First-principles data

formula, space group, system, theory, result
monoclinic Ba3In2Pd7(100) surface, No. 12, 14.0 Å thick film, DFT (PBEsol), surface formation energy 0.96 J/m2
Zr2Si, I4/mcm, "Co substituting for Zr, 1 in 16", DFT (r2SCAN), electronic density of states near the Fermi level (within about 0.4 eV) 0.580 states/eV per atom; degree of spin polarisation around EF 3.80 %; total spin moment per cell 2.406 μB; maximum local spin moment 1.867 μB